DFT results

r2SCAN+rVV10 predicts that a free-standing (001) film of 2 cation layers cut from tetragonal (P42/nmc) Hf0.5Zr0.5O2 (indexed on a 3.6 × 3.6 × 5.2 Å cell, Hf and Zr in alternate planes, with 2 H2O taken up on each face per 26 Å² cell) (remark: this method missed its lab check; it may have no barrier to the lower form; only metastable) has a surface energy (mean of both faces, relative to the crystal and free H2O at 0 K) of 0.00 J/m².

LDA on r2SCAN+rVV10 geometries predicts that the 4-cation-layer rutile (P42/mnm) GeO2(110) slab in vacuum (2×1 periodicity, each surface with 1 × (3 O swapped for 2 N) per 36 Å² cell) (remark: not checked against measurements) has a surface energy (mean of both faces, relative to the crystal and free NH3 and H2O at 0 K) of 2.75 J/m², an energy relative to the bulk rutile (P42/mnm) phase and free NH3 and H2O at 0 K of 768.3 meV per cation, an energy change from the bare film (per 3 O replaced by 2 N, taking up NH3 and giving off H2O, negative if favorable) of 3.294 eV and a magnitude of the difference between its faces' vacuum levels of 0.01 eV.

LDA on r2SCAN+rVV10 geometries predicts that an isolated slab with 5 metal-atom layers built from bulk non-polar Pbcn HfO2 in the (111) orientation (indexed in a 4.9 × 5.7 × 5.2 Å basis, double-sided H2O adsorption, 2 per side per 48 Å² cell) (remark: the same calculation in r2SCAN+rVV10 missed its lab check; it may have no barrier to the lower form; only metastable) has a surface energy (mean of both faces, relative to the crystal and free H2O at 0 K) of 0.08 J/m².

r2SCAN+rVV10 on rescaled PBEsol geometries predicts that Co(331) surface [Fm-3m, #225] (stepped surface with (111) terraces, unreconstructed) (remark: not checked against measurements) has a surface energy of 3.03 J/m². Experimentally, Co (Fm-3m) has a mean surface energy of 2.282 J/m² (high temperature, near melting point).

HSE06 on r2SCAN+rVV10 geometries gives an unsupported 6-cation-layer (100) slab cleaved from ferroelectric o-ZrO2 (Pca21) (bulk polarization along c, pristine surfaces) (remark: not checked against measurements; it may have no barrier to the lower form; only metastable) a surface energy (mean of both faces) of 1.37 J/m², an energy relative to the bulk monoclinic (P21/c) phase of 430.4 meV per cation and a magnitude of the difference between its faces' vacuum levels of 0.00 eV.

DFT-PBEsol gives Ni(111) surface [Fm-3m, #225] (assuming the surface does not reconstruct) (remark: not checked against measurements) a surface energy of 2.30 J/m². In experiments on Ni (Fm-3m), the mean surface energy is 2.28 J/m² (solid-vapor surface).